[optB88-vdW//rev-vdW-DF2] reaction Ru(CH2CHCHCH2)(PhEt)* + O* → Ru(PhEt)* + CH2CHCHCH2O* on Ru(10-15), PhEt: ethylbenzene (remark: the same calculation in rev-vdW-DF2 missed its lab check; only an estimate, as no saddle converged): activation barrier from the separately adsorbed reactants = 1.01 eV
[r²SCAN+rVV10//rev-vdW-DF2] reaction MoCp2Cl2* + Si* → MoCp2Cl* + SiCl* on Mo(110) (remark: the same calculation in rev-vdW-DF2 missed its lab check; the barrier may be too low, as DFT didn't follow the whole path; the barrier may be far too high, as the path may not begin at the reactant's lowest pose): activation barrier from the separately adsorbed reactants = 1.37 eV
[rev-vdW-DF2] surface reaction CH₃CH₂OH(ads) + F(ads) → CH₃CH₂O(ads) + HF(ads) on Rh(111) (remark: this method missed its lab check; a lower minimum lies just before the saddle): activation barrier from the separately adsorbed reactants = 0.05 eV
[optB88-vdW//rev-vdW-DF2] reaction Ir(hfac)(CO)2* + O* → Ir(CO)2* + CF3C(O)2CHC(CF3)O* on Ir(211), hfac: hexafluoroacetylacetonate (remark: the same calculation in rev-vdW-DF2 missed its lab check; the path may rise further; only an estimate, as no saddle converged): activation barrier from the separately adsorbed reactants = 1.70 eV